Calculated properties

## In4RhCu [I422, tetragonal]
GGA-PBEsol results
electronic DOS in a window of about ±0.2 eV centered on the Fermi energy: 0.414 states/eV per atom

## CuPdAs [P4/nmm, tetragonal]
HSE06 results
electronic DOS in a window of about ±0.2 eV centered on the Fermi energy: 0.348 states/eV per atom

## Lu3YO [Pm-3m, cubic], at p = 0.5 GPa
HSE06 results
electronic DOS in a window of about ±0.2 eV centered on the Fermi energy: 1.060 states/eV per atom

## ZrNb3C4 [Cmmm]
LDA results
electronic DOS in a window of about ±0.2 eV centered on the Fermi energy: 0.361 states/eV per atom